Computed values

compound; case; functional; closest fluorine–boron distance, charge state 0 [Å]; off-center distance of the F dopant, charge state 0 [Å]; closest fluorine–boron distance, charge state -1 [Å]; off-center distance of the F dopant, charge state -1 [Å]
hexagonal boron nitride; F incorporated on the N sublattice (F_N); r2SCAN+rVV10; 1.37; 1.48; 1.36; 1.73